Simulation summary

HSE06 at r²SCAN's lattice run on 4H-silicon carbide, N_C–O_C center, 4H polytype, +1 charge state, C1 symmetry finished: mean distance from O to 3 Si neighbours (for the defect's O) = 1.802 Å, mean distance from N to 3 Si neighbours (for the defect's N) = 1.808 Å